the reaction CH3CH2I* → CH3CHI* + H* on Ir(111) precovered with 4.8 I per nm² (1.03 nm² cell) was studied in harmonic transition-state theory on rev-vdW-DF2 (remark: this method missed its lab check on clean surfaces' barriers), where its base-10 logarithm of the forward reaction rate constant in s⁻¹ at 200 °C equals 2.7, its base-10 logarithm of the forward reaction rate constant in s⁻¹ at 300 °C equals 4.3, its base-10 logarithm of the forward reaction rate constant in s⁻¹ at 400 °C equals 5.4 and its log10 of the unblocked reaction probability per gas-surface encounter at 300 °C (no blocking by the layer) equals -7.6.
Within harmonic transition-state theory on r2SCAN+rVV10//rev-vdW-DF2, the ALD surface step NH3* + F* → NH2* + HF* on Rh(111) with 11.9 nm⁻² of preadsorbed F (surface cell area 1.01 nm²) (remark: the same calculation in rev-vdW-DF2 missed its lab check on clean surfaces' barriers; the barrier may be too high, as the path starts above the reactants' lowest state; the saddle has no imaginary mode on a rigid slab; the slab's lower magnetic state isn't used) is found to have a log10 of the forward reaction rate per site in s⁻¹ at unit coverages and 200 °C of -1.9, a log10 of the forward reaction rate per site in s⁻¹ at unit coverages and 300 °C of 0.7 and a log10 of the forward reaction rate per site in s⁻¹ at unit coverages and 400 °C of 2.7.